Calculated properties

Crystal & Symmetry & Case & Functional & Remark & Result \\
\hline
copper gold fluoride (CuAuF5) & #15 & neutral V_Cu, 28-atom cell & DSH & - & calculated gap between filled and empty levels 2.619 eV; net spin moment of the cell 1 μB; largest spin moment on one atom 0.916 μB \\
GeNb2Sb2Si & #115 & - & DFT (r2SCAN) & - & density of states within about 0.4 eV of the Fermi level 0.216 states/eV per atom \\
SSb4Sc5(100) & #139 & 8.1 Å film & optB88-vdW & - & calculated band gap 0.00 eV \\
NiAgCu2 & R3m & (11-20) surface, 3.9 Å film & HISS & doubtful: it includes the strain energy of another functional's geometry & surface energy 1.04 J/m² \\
Ga2S4Sb(100) & #87 & 10.8 Å film & rMS-RPBEl & - & work function 5.47 eV \\
zirconium titanium molybdenum nitride (Zr2Ti4MoN7) & #12 & (001) slab, 13.5 Å film & DFT-PBEsol & - & surface energy 2.06 J/m² \\
Cu2CdSnTe4 & I-42m & Mo substituting for Cu, 1 in 8 & DFT-PBEsol & - & lattice constant a 6.213 Å; lattice constant c 12.42 Å; mean distance from the doped site to its 4 nearest neighbours 2.588 Å; change in volume per atom 1.762 % \\
intermetallic Ni3Cu7(110) & #12 & 10.2 Å film & DFT-PBEsol & - & density of states within about 0.2 eV of the Fermi level 0.766 states/eV per atom \\